Compound	Space group	System	Method	Remark	Result
Ga9NAs8	P31m	+0.8% biaxial strain in the (10-10) plane	GFN1-xTB (tight binding)	-	energy relative to the unstrained cell 1.027 meV/atom; mean in-plane stress, positive in tension 0.915 GPa
Sc6SnSi2Te3	C2/m	-	OFR2	-	volume 23.4 Å³/atom
PtNiGeSi	Pmm2	at 7.5 GPa	SevenNet-0 (machine-learned potential)	without LO-TO splitting	highest zone-center phonon 423 cm-1
NbCo5	P-62m	-	HSE06 hybrid DFT	doubtful: the cell isn't fully relaxed	volume 12.4 Å³/atom